crystal  symmetry  functional  remark  formation energy per atom [eV per atom]
Zr2FeSi2  P4/mbm  BEEF-vdW  doubtful: it includes the strain energy of another functional's geometry  -0.72